Task: estimate the harmonic transition-state theory on optB88-vdW//rev-vdW-DF2 result for *Mo((CH3)3CN)2 → *Mo((CH3)3CN) + *(CH3)3CN over Mo(110) (remark: the same calculation in rev-vdW-DF2 missed its lab check on barriers; a ligand is bound by another atom than usual; the saddle is mainly another motion than the bond's breaking).
Answer: lg(k_fwd/s⁻¹) at 200 °C 8.5, lg(k_fwd/s⁻¹) at 300 °C 9.4 and lg(k_fwd/s⁻¹) at 400 °C 10.0

Q: What does r²SCAN with spin–orbit coupling + Boltzmann transport with a constant mean free path give for LiMgPdSn (F-43m) (r2SCAN structure) (remark: the same calculation in r2SCAN missed its lab check)?
A: The ordinary R_H at 295 K (low-field limit, negative if electron-like) is 2.60 ×10⁻¹⁰ m³/C.

Task: estimate the r²SCAN+rVV10 result for an unsupported (111) nanosheet comprising 5 cationic layers of c-HfO2 (Fm-3m) (at -3% biaxial strain, bare, held to its symmetry) (remark: not checked against measurements; keeps its phase only while its symmetry is held).
Answer: average nearest-neighbour bond length in cation plane 1 counted inwards from the surface (mean of upper and lower faces) 2.160 Å, average nearest-neighbour bond length in cation plane 2 counted inwards from the surface (mean of upper and lower faces) 2.161 Å and average nearest-neighbour bond length in cation plane 3 counted inwards from the surface (mean of upper and lower faces) 2.164 Å

Q: What does ωB97M-V//ωB97X-D3(BJ) give for gaseous OsI (name: osmium monoiodide) (remark: not a one-electron transition, so may not be a spectrum's first strong band)?
A: The change in cation energy upon geometry optimization from the neutral structure is -0.13 eV and the E(anion//anion) − E(anion//neutral) is -0.21 eV.

Q: What does r²SCAN+rVV10 give for the added Cu atom (originally bonded to 3 Cu) carrying 1 Br and 1 PMe3 on Cu(111) surface with an adatom (surface unit cell of 1.37 nm²)?
A: The net Bader charge on the Cu atom is 0.22 e, the total ligand charge from Bader analysis is -0.25 e, the outward displacement Δz of the copper atom is 0.10 Å, the shortest Cu–surface bond length is 2.40 Å and the residual coordination number of the Cu atom to the surface is 3.

Task: estimate the DD-PBE0 result for interstitial molecular O2 in amorphous InGaZnO4 quenched at 270 K/ps (adjacent to a void, where the charge 0 state is a triplet O2 molecule with no metal bound to either O) (remark: a learned potential made the glass; not checked against measurements, and a related check on crystals missed; one site in one model; includes a lasting rearrangement of the glass).
Answer: effective two-electron correlation energy (U_eff) -0.17 eV

Task: estimate the r²SCAN ΔSCF on r²SCAN+rVV10 geometries result for an F atom (in F2N; bonded to N; one of 2 alike) of reacted NF3 (split into F2N (on Ge) and F (on Ge)) on adsorbate-free Ge(100) with buckled Ge-Ge dimers in a p(2×2) arrangement (coverage 0.78 × 10¹⁴ cm⁻²) (remark: not checked against measurements; other products may be lower).
Answer: initial-state term of ΔE_B(F 1s) relative to F attached to N in NF3 gas -1.64 eV

Task: estimate the rev-vdW-DF2 result for SiFCH3* → CH3* + SiF* on Si-terminated NiSi2(111).
Answer: C-Si bond length in the transition state (breaking bond) 2.19 Å, ν_imag of the transition state (magnitude, slab frozen) 290 cm-1, total net Bader charge of the adsorbed species in the TS geometry -0.19 e and zero-point energy contribution to the forward activation barrier -0.05 eV

Q: What does r²SCAN molecular dynamics give for the recoil ejection of N from the surface of uncovered AlN(10-10) substrate (individual trajectory of nitrogen recoiling perpendicularly outward from 0.84 Å below the slab's highest atom, initial kinetic energy 12.51 eV, 4 N–Al bonds to the surface, 0 K, 0.93 nm² cell)?
A: The spin moment inside the atomic spheres of the nitrogen at 43.17 fs is 1.51 Bohr magnetons, the spin moment inside the atomic spheres of the nitrogen at 56.76 fs is 1.67 Bohr magnetons and the spin moment inside the atomic spheres of the nitrogen at 72.92 fs is 1.79 Bohr magnetons.

Q: What does RPBE ΔSCF on r²SCAN+rVV10 geometries give for a surface Al atom (bonded to 6 Ni and 3 Al, and to O of the adsorbate; 0.1 Å above the adsorbate-free surface's top heavy atom) beside reacted W(CO)6 (split into C5O5W (on Al and Ni) and CO (on Ni)) on bare, unpassivated (110) NiAl (coverage 1.08 × 10¹⁴ cm⁻²) (remark: its lab check passed, but had no case like this; other products may be lower)?
A: The Al 2p3/2 CLS relative to the substrate component is 0.48 eV.

Task: estimate the r²SCAN result for an O atom (bonded to 3 In and 1 Ga; 3.63 Å from the defect) at interstitial H (charge -1; as a hydroxyl; nearest metals In at 2.6 Å, In at 2.6 Å, In at 2.8 Å, Zn at 3.1 Å and In at 3.2 Å) in a-In–Ga–Zn–O with cation ratio In:Ga:Zn = 2:2:1 (remark: not checked against measurements; a learned potential made the glass; metals trap two of the electrons, and in HSE06 such forms are almost never as stable as charge +1; includes a lasting rearrangement of the glass; without the cell's charged background, about 0.2 eV higher per unit of positive charge; with the core hole its sign may differ).
Answer: initial-state O 1s binding energy relative to the average for oxygen in the defect-free film -0.12 eV and O 1s BE shift (initial state only, same atom, defective minus pristine) 0.09 eV

In experiments on Ta2N (P-3m1), a = 3.048, c = 4.918 Å (Mo2C type, pseudohexagonal).
Q: What does r²SCAN give for trigonal Ta2N (P-3m1)?
A: The a is 3.074 Å and the cell length c is 4.895 Å.

Q: What does r²SCAN give for lanthanum diffusion via vacancies in tetragonal TiAl3 (I4/mmm) (occupying the Al lattice site, associated with a missing Al atom) (remark: not checked against measurements; activation energies built on it missed their lab check)?
A: The E_m in the (001) plane is 2.18 eV, the upper bound on the 3D migration barrier is 2.76 eV and the highest saddle-point energy for solute jumps, relative to the most stable solute–vacancy pair is 2.18 eV.

Task: estimate the rev-vdW-DF2 result for CO adsorbed on Rh(111) precovered with 4.0 CO per nm² (1.01 nm² cell) (remark: this method missed its lab check on clean surfaces).
Answer: E_ads (negative if bound) -1.97 eV and adsorption energy difference from the bare surface (positive if weaker) 0.14 eV

Q: What does PBE0-D3(BJ)/SMD//B3LYP-D4 give for the aqueous cleavage of the Si-O bond of SiF3-OSi(NH2)3 (a cluster model of silicon oxynitride) by HF2⁻ (3 further explicit waters, etchant at 1 mol/L, an alternative to the lowest path found, associative path) (remark: this method missed its lab check; rough, as a constrained structure stands in for a saddle)?
A: The Δ‡G at 25 °C (greatest increase from the reactants or any preceding local minimum) is 60.3 kJ/mol.

Q: What does r²SCAN with HSE06 band edges give for interstitial Ti in zinc-blende AlAs (F-43m) (in the growth that favours it most, with chemical potentials relative to the elements of -1.11 eV for Ti) (remark: a lower state may be missing; an unsure finite-size correction; not checked against measurements)?
A: The charge-state +4 formation energy (E_F at the VB maximum) is 0.70 eV and the charge-state +3 formation energy (E_F at the VB maximum) is 0.69 eV.

Task: estimate the HSE06 (partly with r²SCAN force constants) + T-matrix and Boltzmann transport result for a vacant As lattice site in cubic BAs (F-43m) (charge state +1, free-carrier scattering neglected, defect concentration 1 × 10²⁰ cm⁻³) (remark: the same calculation in r2SCAN missed its lab check on dopants that give free carriers; from a small supercell, whose images affect the defect strongly; a lower structure may have been missed; this charge state may not be the stable one).
Answer: κ_lat at room temperature with boundary scattering (L = 20 nm) 15.5 W m-1 K-1, κ_lat at room temperature with boundary scattering (L = 100 nm) 31.7 W m-1 K-1 and κ_lat at room temperature with boundary scattering (L = 1000 nm) 50.7 W m-1 K-1

Q: What does ωB97M-V//r²SCAN+rVV10 give for AlEt3 adsorbed on dried amorphous SiO2, with strained, exposed Si and 1.4 free OH per nm² (coverage 0.69 per nm², reacted: split into AlC4H10 (on O) and C2H5 (on Si), 1 Al-C bond opened) (remark: the same calculation in r2SCAN+rVV10 missed its lab check; one small patch, and a learned potential made the glass; counts from the monomer, though the vapour can be largely dimers; the surface is metastable, as it has a lower form; other products may be lower)?
A: The adsorption energy of the reacted state relative to the gas-phase molecule (negative if exothermic) is -4.00 eV.

Task: estimate the ωB97X-D3(BJ) result for gaseous Nb(NtBu)Br2 (name: dibromo(tert-butylimido)niobium).
Answer: zero-point vibrational energy 3.507 eV

Q: What does RPBE//rev-vdW-DF2 give for the reaction of adsorbed H2 with adsorbed O to give adsorbed OH and adsorbed H on the Al-terminated (100) surface of RuAl (remark: not checked against measurements)?
A: The reaction energy E_rxn, non-interacting separate adsorbates is -0.41 eV.

Task: estimate the ωB97M-V//ωB97X-D3(BJ) result for the dissociative attachment process e + CCl2I → I + CCl2⁻ in the gas phase (remark: not checked against measurements).
Answer: reaction threshold energy from thermochemistry at 0 K -0.02 eV

Task: estimate the rev-vdW-DF2 result for the reaction Ru(CH3)Cp(CO)2* → Ru(cyclo[CCHCHCHCH])(CH3)(CO)2* + H* on Ru(0001) (remark: this method puts whole depositions too far uphill).
Answer: reaction energy E_rxn, non-interacting separate adsorbates -1.48 eV

Q: What does HSE06 give for beryllium in an interstitial position in wurtzite GaN (P63mc) (lowest-energy structure on the migration pathway) (remark: a rival form or path lies close; not checked against measurements)?
A: The lowest principal value of the force dipole tensor at defect charge q = +2, Fermi level at the top of the valence band (positive when it dilates the crystal) is 8.4 eV, the intermediate principal value of the elastic dipole tensor (positive = expansive) for charge state +2, Fermi level at the VBM is 8.4 eV and the largest principal value of the elastic dipole tensor in charge state +2 with the Fermi level at the VBM (positive for lattice expansion) is 9.6 eV.

Q: What does LAK on r²SCAN geometries give for a Zn atom (neighbours O at 1.92, 1.94 and 1.97 Å; nearest metal Ga at 3.10 Å; 4.38 Å from the defect) at an O vacancy (charge +1; the missing O was bonded to 3 Ga and 1 Zn; nearest metals Ga at 1.6 Å, Zn at 2.2 Å, Ga at 2.5 Å, Ga at 2.5 Å and Ga at 3.2 Å) in amorphous Ga-Zn mixed oxide with a molar Ga-to-Zn ratio of 5:1 (remark: not checked against measurements; a learned potential made the glass; the isotropic part lacks core polarization; this form is never the stable one in HSE06)?
A: The isotropic value of the ⁶⁷Zn hyperfine A tensor is 34.3 MHz, the principal ⁶⁷Zn HFCC (smallest in magnitude) is 33.0 MHz, the principal value of A(⁶⁷Zn) with the second-largest magnitude is 33.7 MHz and the largest-magnitude principal component of the zinc-67 hyperfine interaction is 36.3 MHz.

Q: What does B2GP-PLYP-D3(BJ)//ωB97X-D3(BJ) give for gaseous SnH⁻ (triplet, anion of: tin monohydride) (remark: the singlet is spin-contaminated, so the true gap is probably about twice this)?
A: The electronic energy of the singlet state with respect to the triplet state is 0.22 eV.

Task: estimate the CCSD(T)//PBE0-D3(BJ) result for the gas-phase reaction Zn(OEt)2 → Zn(OEt) + OEt (remark: not checked against measurements).
Answer: bond strength as the dissociation enthalpy at T = 298 K 367.4 kJ/mol

Q: What does PBE0-D3(BJ)//ωB97X-D3(BJ) give for the SiHFCl + H⁺ + 2e⁻ channel in the electron ionization of gas-phase SiH2FCl (remark: not checked against measurements)?
A: The reaction threshold energy from thermochemistry at 0 K is 17.41 eV.

Task: estimate the ωB97M-V//ωB97X-D3(BJ) (ωB97X-V for some structures) result for the gas-phase reaction MoOF4 + Si(CH3)(OSiH3)3 → MoO(CH3)F3 + SiF(OSiH3)3 (second reactant: a molecular model of a methyl; surface modeled: a low-k organosilicate) (remark: not checked against measurements; another of the model's groups binds in the highest saddle, which may lie too low).
Answer: enthalpy of the singlet transition state relative to the separated reactants at 298 K 146.3 kJ/mol

Task: estimate the optB86b-vdW result for 3R-stacked bilayer WS2 (AbA BcB) (anion positions in capital letters, lowest atomic plane first) (remark: not checked against measurements).
Answer: valence band edge referenced to the upper vacuum level -5.552 eV and conduction band edge E_c relative to the vacuum level on the upper side -4.103 eV

Q: What does r²SCAN give for an O atom (bonded to 1 In, 2 Ga and 1 Zn at 1.89 to 2.37 Å) in a-In–Ga–Zn–O with cation ratio In:Ga:Zn = 4:2:3 (sample 6, generated by quenching, no defect introduced) (remark: such values missed their lab check; a learned potential made the glass)?
A: The ¹⁷O quadrupolar coupling constant C_Q is -3.33 MHz and the EFG asymmetry parameter η is 0.62.

Q: What does r²SCAN + transition-state theory with r²SCAN vibrations give for the Si adatom on Rh-terminated Pnma Rh2Si(100) (without reconstruction, thermodynamically most stable termination) (remark: this method missed its lab check on pure metals' adatoms)?
A: The log10 of the defect diffusion coefficient in cm²/s at 300 °C perpendicular to [010] is -12.1, the log₁₀ δD (surface mass transport, cm³/s, 100 °C, across [010], stoichiometric) is -44.9, the log₁₀ δD (surface mass transport, cm³/s, 300 °C, across [010], stoichiometric) is -32.2 and the log₁₀ δD (surface mass transport, cm³/s, 400 °C, across [010], stoichiometric) is -28.7.

Q: What does B2GP-PLYP-D3(BJ)//ωB97X-D3(BJ) give for the dissociative attachment process e + P2H4 → H + PH2PH⁻ in the gas phase (parent molecule: diphosphane) (remark: not checked against measurements)?
A: The reaction threshold energy from thermochemistry at 0 K is 1.76 eV.